Simulation summary

Task: estimate the LAK on r2SCAN geometries result for an O atom (bonded to 1 In, 1 Ga and 1 Zn; 3.25 Å from the defect) at an O vacancy (charge +2; the missing O was bonded to 1 In, 1 Ga and 2 Zn; nearest metals Ga at 2.0 Å, Zn at 2.1 Å, Zn at 2.2 Å, In at 2.4 Å and Ga at 3.5 Å) in InGaZnO4 in the amorphous phase (remark: such values missed their lab check; a learned potential made the glass).
Answer: ¹⁷O quadrupolar coupling constant C_Q 3.75 MHz